Computed values

Within transition-state theory on r2SCAN+rVV10, bis(cyclopentadienyl)ruthenium adsorbed on a full inhibitor layer of ethanol (bound by EtOH → C2H5O* + ½ H2; 6.7 per nm²), less one molecule per cell, on bare TiN(100) (1.78 nm² cell) (remark: not checked against measurements; its electronic state is in doubt; with estimated vibrations) is found to have a molecular desorption activation energy from the local Arrhenius slope at 250 °C of 0.65 eV, a log₁₀ of the Arrhenius prefactor for desorption of the intact molecule, in s⁻¹, at 250 °C of 16.3, a log10 of the rate constant for non-dissociative desorption in s⁻¹ at 150 °C of 8.6, a log10 of the rate constant for non-dissociative desorption in s⁻¹ at 250 °C of 10.1 and a log10 of the rate constant for non-dissociative desorption in s⁻¹ at 350 °C of 11.1.

Within transition-state theory on optB88-vdW//r2SCAN+rVV10, Mo(CO)6 adsorbed on a full inhibitor layer of acetylacetone (enol) (bound by Hacac → C5H7O2* + ½ H2; 3.3 per nm²) on bare Mo(110) (1.54 nm² cell) (remark: not checked against measurements; with estimated vibrations) is found to have a molecular desorption activation energy from the local Arrhenius slope at 250 °C of 0.46 eV, a log10 of the rate constant for non-dissociative desorption in s⁻¹ at 150 °C of 10.9, a log10 of the rate constant for non-dissociative desorption in s⁻¹ at 250 °C of 12.0 and a log10 of the rate constant for non-dissociative desorption in s⁻¹ at 350 °C of 12.7.

Within transition-state theory on optB88-vdW//r2SCAN+rVV10, tetraisopropoxohafnium adsorbed on bare C54 TiSi2(001) surface (cell footprint 1.57 nm²) (remark: not checked against measurements; includes a rearrangement of the surface; the slab has a lower form) is found to have a molecular desorption activation energy from the local Arrhenius slope at 250 °C of 4.02 eV, a log10 of the rate constant for non-dissociative desorption in s⁻¹ at 150 °C of -24.7, a log10 of the rate constant for non-dissociative desorption in s⁻¹ at 250 °C of -15.5, a log10 of the rate constant for non-dissociative desorption in s⁻¹ at 350 °C of -9.3 and a log10 of the rate constant for non-dissociative desorption in s⁻¹ at 450 °C of -4.9.

Within transition-state theory on HSE06-D3(BJ)//r2SCAN+rVV10, tricarbonyl(trimethylenemethane)ruthenium adsorbed on a full inhibitor layer of butyl(dimethylamino)dimethylsilane (bound by SiMe2(nBu)(NMe2) + H* → SiC6H15* + C2H7N; 2.1 per nm²), less one molecule per cell, on amorphous SiO2 with 4.1 OH per nm² (1.45 nm² cell) (remark: not checked against measurements; one patch of a glass that a learned potential made; the slab has a lower form; with estimated vibrations) is found to have a molecular desorption activation energy from the local Arrhenius slope at 250 °C of 0.61 eV, a log10 of the rate constant for non-dissociative desorption in s⁻¹ at 150 °C of 10.2, a log10 of the rate constant for non-dissociative desorption in s⁻¹ at 250 °C of 11.6 and a log10 of the rate constant for non-dissociative desorption in s⁻¹ at 350 °C of 12.6.